{"formula": "diamond cubic silicon", "sg": "Fd-3m, cubic", "case": "Au_Si-Cr_i associate, charge -1, spin 2, about Cs symmetry, nucleus: Cr with 9 Si at 2.48 to 2.80 Å and 1 Au at 2.59 Å, part of the defect and with the most spin", "xc": "hybrid DFT (HSE06)", "remark": "transition-metal guests' couplings missed their lab check; sensitive to the k-mesh; rough, as it's sensitive to the k-mesh; the orbital term is left out, and may be large", "A_iso(⁵³Cr) [MHz]": 11.8, "chromium-53 anisotropic hyperfine coupling T (A∥ = a_iso + 2T) [MHz]": -1.25}